Computed values

Q: What does r2SCAN meta-GGA give for an O atom (bonded to 1 In, 1 Ga and 1 Zn; 2.63 Å from the defect) at interstitial H (charge -1; as H on metal; nearest metals Ga at 1.5 Å, Ga at 2.5 Å, Zn at 2.8 Å, Ga at 3.3 Å and Ga at 3.4 Å) in InGaZnO<sub>4</sub> in a low-density amorphous state at 5.53 g/cm³ (remark: not checked against measurements; a learned potential made the glass; usually not the lowest form at this charge; includes a lasting rearrangement of the glass; without the cell's charged background, about 0.2 eV higher per unit of positive charge; with the core hole its sign may differ)?
A: The initial-state O 1s binding energy relative to the average for oxygen in the defect-free film is -0.34 eV and the initial-state O 1s core-level binding energy shift relative to the same atom in the defect-free structure is 0.05 eV.

Q: What does LAK on r2SCAN geometries give for GaAs (F-43m) at a substitutional Si doping level of 8.1×10²⁰ cm⁻³ (Ga-site dopant fraction x = 3.7%) (neutral dopants in a periodic supercell, undoped r2SCAN lattice parameters, without SOC) (remark: not checked against measurements)?
A: The doping-induced valence band edge shift (aligned at the host cores) is -0.058 eV, the band-unfolding weight of the VBM state is 98 %, the VBM weight on Si is 0.4 %, the doping-induced conduction band edge shift (aligned at the host cores) is -0.185 eV, the spectral weight retained by the conduction band edge is 73 % and the atom-projected weight of Si at the conduction band edge E<sub>C</sub> is 8.8 %.